{"compound": "the reaction CH3CH2CH3* → CH3CH2CH2* + H* on Al-terminated γ-TiAl(110)", "method": "rev-vdW-DF2", "remark": "this method missed its lab check", "activation barrier from the adsorbed reactant [eV]": 1.49, "energy of the transition state relative to the gas-phase reactant [eV]": 1.23}
{"compound": "Ta(NH)Br(ads) → TaNBr(ads) + H(ads) on ε-TaN(10-11) (N termination)", "method": "RPBE//rev-vdW-DF2", "activation barrier from the adsorbed reactant [eV]": 0.97}
{"compound": "the reaction Si2H6* → 2 SiH3* on Cu(111)", "method": "RPBE//rev-vdW-DF2", "remark": "an adsorbate has partly split; it probably has a faster way to split", "activation barrier from the adsorbed reactant [eV]": 0.06}
{"compound": "CCC(ads) → C2(ads) + C(ads) on Si-terminated CoSi2(111)", "method": "rev-vdW-DF2", "remark": "this method missed its lab check; the surface itself rearranges", "activation barrier from the adsorbed reactant [eV]": 0.87}